Calculations on double perovskite IrZnSr2O6 in P2_1/c with r2SCAN yield a calculated E_gap of 0.62 eV.